Simulation summary

Mo7Mn in P4/mmm, no. 123 by DFT-LDA => magnetization M 0.14 Bohr magnetons per atom
PtNiCo2W2Ti2 in Cmmm, no. 65, under biaxial strain of +0.5% in the (001) plane by DFT (r2SCAN) => a-axis lattice constant 7.377 Å, unit cell dimension b 7.589 Å, lattice parameter c 3.868 Å, ρ 12.81 g/cc, nearest-neighbor distance averaged over all atoms 2.590 Å, shortest Pt nearest-neighbour distance 2.646 Å